Calculated properties

Sc3WHf3N8 in R-3m was studied in HSE06 (remark: doubtful: it includes the strain energy of another functional's geometry), where its E_f equals -1.69 eV per atom.